First-principles data

ordered Mg0.25Hg0.25Zn0.5Se (R3m, no. 160), on the lattice of MgHgZn2S4 | r2SCAN | average nearest-neighbour interatomic distance 2.391 angstrom | ⟨d_NN⟩ (Se site, 4-fold coordination) 2.425 angstrom
LaAu2Zn2 (I4/mmm), +1.5% uniaxial strain along [001], other dimensions held | r2SCAN-L | DOS within ~0.2 eV of E_F 0.592 states/eV per atom
ordered Ga0.5Al0.5As0.5Sb0.5 (R3m, no. 160), -1% biaxial strain in the (0001) plane | N12-SX | calculated minimum direct band gap 0.283 eV
RbKNa4H6 (C2/m, no. 12) | r2SCAN | E_f -0.26 eV per atom